{"formula": "Cl solute at the Σ9 (221)[1-10] STGB in bcc Mo", "case": "solute coverage of 1.12 nm⁻²", "xc": "RPBE", "remark": "the same calculation in r2SCAN missed its lab check", "segregation energy from its most stable site in bulk Mo (negative if bound) (most stable site) [eV]": -1.99}